Benchmark for LaMo6S8 (R-3)

Band gap
- calculated, r²SCAN: 0.00 eV
- calculated, GGA-PBE: 0.00 eV
- expt.: 0 eV (Chevrel, a metal, no gap)

Lattice constant a
- calculated, r²SCAN: 9.201 Å
- calculated, GGA-PBE: 9.195 Å
- expt.: 9.12 Å (rhombohedral, hexagonal axes)

Lattice constant c
- calculated, GGA-PBE: 11.57 Å
- calculated, r²SCAN: 11.55 Å
- expt.: 11.48 Å (rhombohedral, hexagonal axes)